Formula  Case  Theory  Remark  Lattice constant a [Å]
cubic zinc-blende GaN with 4.17% of the cations substituted by Ca and 4.17% by Ti  unstressed, disorder represented by a single Ga44Ca2Ti2N48 quasirandom cell  DFT-LDA  not checked against measurements  4.489